| Formula | Case | Method | Remark | Result | expt. |
|---|---|---|---|---|---|
| interface between NiGe and GaSb(001) | - | r2SCAN with HSE06 band edges | this method failed a lab check: a barrier's change between two contacts on one III–V crystal; this method failed a lab check: a barrier's change between two nitrides or other such compounds on Si or Ge | Schottky barrier height for electrons 0.31 eV; Schottky barrier height for holes 0.22 eV | - |
| 1L-WSi$_{2}$N$_{4}$ supported on NbS$_{2}$ | - | r2SCAN+rVV10 with HSE06 band edges | this method failed a lab check: a barrier's change between two contacts, against spectra | Schottky barrier height for electrons 2.378 eV; Schottky barrier height for holes 0.317 eV | - |
| substitutional Al on the Ge or Si site at the SiO$_{2}$/Si$_{0.5}$Ge$_{0.5}$(001) heterointerface | impurity sheet density 1.62×10¹⁴ cm⁻² | HSE06 hybrid DFT | energies inside the insulator are largely the cost of charging the slab; an idealized interface; this method failed its lab check | ΔE (substituting for Si in bulk Si$_{0.5}$Ge$_{0.5}$, relative to the main interface site) 0.93 eV; energy difference ΔE for Si-site substitution in the first Si$_{0.5}$Ge$_{0.5}$ atomic layer, measured from the main interface site 0.00 eV | - |
| cubic CoGa(110)/tetragonal AgAuF$_{4}$(110) junction | - | r2SCAN+rVV10 | this method failed a lab check: work of separation | interface separation energy 1.14 J/m^2 | - |
| Pt(111) on wurtzite-type ZnO(10$\bar{1}$0) | - | r2SCAN+rVV10 with HSE06 band edges | - | Schottky barrier height for electrons 0.77 eV | Pt on ZnO: Schottky barrier for electrons = 0.75 eV (298 K, vacuum-cleaved surface, photoresponse) |
| I-42d CuInS2(110) on Fm-3m CeO2(110) | - | r2SCAN+rVV10 | - | interface separation energy 1.31 J/m^2; minimum atom–atom distance between film and substrate 1.95 Å; interfacial dipole energy 1.78 eV | - |
| AgMg(110) on rhombohedral trifluoride-type AlF$_{3}$(11$\bar{2}$0) | - | r2SCAN+rVV10 | - | equilibrium interfacial distance d$_{0}$ 1.60 Å | - |
| Ge_Si at the Er$_{3}$Si$_{5}$(0001)/Si(111) interface | impurity sheet density 1.3×10¹⁴ cm⁻² | r2SCAN meta-GGA | an idealized interface; this method failed its lab check | solute segregation energy ΔE$_{seg}$ referenced to a bulk-like site in Si -0.14 eV; interface segregation energy with respect to a bulk-like site in Er$_{3}$Si$_{5}$ -0.01 eV; relative solute energy in bulk Er$_{3}$Si$_{5}$ (solute in bulk Si taken as zero) -0.13 eV; ΔΦ$_{Bn}$ (doped − undoped) -0.01 eV | - |